Computed values

formula, space group, theory, ε_2^inter(0.5 eV), ε_2^inter(0.75 eV), ε_2^inter(1 eV), ε_2^inter(1.25 eV), ε_2^inter(1.5 eV), ε_2^inter(2 eV)
Cu₈TeS₅, "F4̄3m, no. 216", r2SCAN, 52, 56, 19, 6.3, 2.8, 1.4